[hybrid DFT (HSE06)] TiZn3, thin film exposing the (0001) face, thickness ≈ 8 Å, Cd substituted for the outermost Zn: total magnetic moment per atom = 0.3 Bohr magnetons per atom
[SOGGA] Bi2CoLa4 (I4/mmm, No. 139), (100)-oriented surface, 12.4 Å slab: calculated E_gap = 0.0 eV
[HISS] In3Se (R-3m, No. 166): density of electronic states g(E) within roughly 0.2 eV on either side of the Fermi level = 0.323 states/eV per atom, mean Fermi velocity ⟨vF⟩ = 9.900 10⁵ m/s
[hybrid DFT (HSE06)] Rb4OBr2 (I4/mmm), (100) surface, 8.1 Å film: conduction band minimum below the vacuum level = 1.5 eV
[hybrid DFT (HSE06)] CuF6NaSr (P312, No. 149): calculated largest gap near EF = 4.626 eV, calculated highest occupied to lowest unoccupied eigenvalue gap = 4.109 eV, largest on-site spin moment = 1.229 Bohr magnetons
[optB88-vdW] bcc W, lithium on a lattice site (Li_{W}), 1 of 32 replaced (remark: doubtful: it includes the strain energy of another functional's geometry): substitution energy E_sub = 1.3 eV
[DFT (r2SCAN)] B2 GaRh, (110)-oriented surface, 4.2 Å slab: electron work function = 4.8 eV
[DFT (LDA)] GaIr2W (P4/mmm, No. 123), (110)-oriented surface, 8.0 Å slab: electron work function = 4.8 eV
[DFT (LDA)] AgGaSe2 (P-4m2, No. 115), substitutional zinc on the gallium site (Zn_{Ga}), 1 of 8 replaced (remark: doubtful: it includes the strain energy of another functional's geometry): substitution energy E_sub = 0.4 eV
[hybrid DFT (HSE06)] Br2ClCs2F3 (P3m1, No. 156): ΔH_mix relative to CsBrF2 (P63/mmc) and CsBrCl2 (P63/mmc) = 8.164 meV atom⁻¹
[DFT (r2SCAN)] Cu2PtZn3 (P-3m1, No. 164), substitutional magnesium on the zinc site (Mg_{Zn}) (next to 7 Cu, 1 Pt and 6 Zn), 1 of 18 replaced: lattice parameter a = 4.230 Å, c lattice constant = 10.30 Å, mean dopant-site bond length (CN = 14) = 2.766 Å, ΔV/V (per-atom volumes) = 0.806 %
[DFT (LDA)] MgZr3Ti2 (P4/mmm), (110) surface, 8.5 Å film: electron work function = 3.2 eV
[r²SCAN+SOC] LaSSeTl (R3m, No. 160): directional harmonic mean hole mass ⟨1/mh*⟩⁻¹ = 0.409 mₑ
[hybrid DFT (HSE06)] Sr2MgPd4Si3 (P-4m2), neutral Si interstitial, 40-atom cell: density of electronic states g(E) within roughly 0.4 eV on either side of the Fermi level = 0.364 states/eV per atom
[DFT (r2SCAN)] Ge7Sn3 (I-4m2, No. 119): lattice parameter a = 4.201 Å, c lattice constant = 29.91 Å
[DFT-PBEsol] AgCu19 (P-1, No. 2), neutral vacancy on the copper sublattice (V_{Cu}) (site 9 of 10), supercell of 40 atoms, under silver-rich conditions: defect formation energy = 1.3 eV
[DFT (LDA)] LiLuSTe (P3m1, No. 156), (11-20)-oriented surface, 12.2 Å slab: conduction band minimum below the vacuum level = 3.5 eV
[DFT-PBEsol] Ni7Pd5, thin film exposing the (100) face, ~12 Å thick ({10-12} of the parent hexagonal lattice), outermost Pd replaced by Fe: mean nearest-neighbour (NN) spacing = 2.457 Å, thickness t measured between outermost atomic centres = 10.05 Å, nearest-neighbour distance from a substitution site to the rest of the slab = 2.358 Å
[DFT (r2SCAN)] Au15Pt (P-6m2, No. 187), neutral vacancy on the gold sublattice (V_{Au}) (site 3 of 5), supercell of 32 atoms, under gold-rich conditions: defect formation energy = 0.6 eV
[SOGGA] La2Pd5Zn2 (P4/mmm), neutral La vacancy (16-fold site), 36-atom cell: density of electronic states g(E) within roughly 0.4 eV on either side of the Fermi level = 0.381 states/eV per atom
[hybrid DFT (HSE06)] BaCoO8Te2 (C2/m, No. 12), (100)-oriented surface, 8.4 Å slab: calculated E_gap = 2.5 eV
[r²SCAN+D3(BJ)] CuSbSe (Pnma, No. 62), (010)-oriented surface, 10.2 Å slab: electron work function = 5.0 eV
[hybrid DFT (HSE06)] O5TiV2 (Cmcm, No. 63), (001)-oriented surface, 4.9 Å slab: ionisation energy = 4.9 eV
[DFT (r2SCAN)] Br2Fr5I3 (C2/m, No. 12), (110)-oriented surface, 10.1 Å slab: calculated E_gap = 3.9 eV